Q: What does r²SCAN+rVV10 on rescaled rev-vdW-DF2 geometries give for Al in place of one N atom 4.8 Å below the N-terminated ε-TaN(10-11) surface (remark: the same calculation in rev-vdW-DF2 missed its lab check on pure metals)?
A: The substitution energy (Al taken from solid Al, N returned to gaseous NH3 minus 3/2 H2) is 8.52 eV.